Calculated properties

Task: estimate the HSE06//r2SCAN+rVV10 result for fluorinated MgO(111) with 13.1 bridging F atoms per nm², in which 6.6 O atoms per nm² are then each replaced by 2 F (0.92 nm² cell) (remark: a rebuilt layer, which a real surface needn't reach).
Answer: vacuum potential energy step change from the unmodified surface, relative to the deep-slab potential 0.50 eV

Q: What does r2SCAN+rVV10 give for OH-covered am-SiO$_{2}$ in a rearranged geometry, with 4.1 × 10¹⁴ OH/cm² replaced by Cl (1.45 nm² cell) (remark: a rebuilt layer, which a real surface needn't reach; one patch of a glass that a learned potential made)?
A: The vacuum potential energy step change from the unmodified surface, relative to the deep-slab potential is 0.65 eV.

Task: estimate the rev-vdW-DF2//r2SCAN+rVV10 result for GaN(0001) with 75% of the surface Ga atoms terminated by OH and 25% by H$_{2}$O, after replacement of 2.9 OH/nm² with Br (1.05 nm² cell) (remark: a rebuilt layer, which a real surface needn't reach; the polar slab has an unscreened field; the starting surface has a lower form).
Answer: vacuum potential energy step change from the unmodified surface, relative to the deep-slab potential 0.43 eV

Task: estimate the HSE06//r2SCAN+rVV10 result for Si(111) bearing one H per top Si atom, following adsorption of 2.6 HF per nm² (1.15 nm² cell) (remark: a rebuilt layer, which a real surface needn't reach; r2SCAN+rVV10 missed its lab check on level shifts).
Answer: vacuum potential energy step change from the unmodified surface, relative to the deep-slab potential 0.55 eV

Q: What does RPBE//r2SCAN+rVV10 give for the initially bare monoclinic ZrO$_{2}$ (-111) surface at a HBr coverage of 5.3 nm⁻² (1.33 nm² cell) (remark: a rebuilt layer, which a real surface needn't reach)?
A: The vacuum potential energy step change from the unmodified surface, relative to the deep-slab potential is 1.22 eV.

Q: What does RPBE//r2SCAN+rVV10 give for a rearranged form of bare monoclinic HfO2(001), after adsorbing 2.8 HF per nm² (1.05 nm² cell) (remark: a rebuilt layer, which a real surface needn't reach)?
A: The vacuum potential energy step change from the unmodified surface, relative to the deep-slab potential is -0.56 eV.

Task: estimate the rev-vdW-DF2//r2SCAN+rVV10 result for a rearranged form of hydroxylated hexagonal La2O3(0001), with OH, after replacing 5.0 OH per nm² by Cl (1.20 nm² cell) (remark: a rebuilt layer, which a real surface needn't reach).
Answer: vacuum potential energy step change from the unmodified surface, relative to the deep-slab potential 2.07 eV

Q: What does HSE06//r2SCAN+rVV10 give for initially bare Si0.5Ge0.5(100), with buckled dimers (p(2×2)), after adsorbing 4.9 Br per nm² (1.23 nm² cell) (remark: one random arrangement of the alloy; r2SCAN+rVV10 missed its lab check on level shifts)?
A: The vacuum potential energy step change from the unmodified surface, relative to the deep-slab potential is 0.76 eV.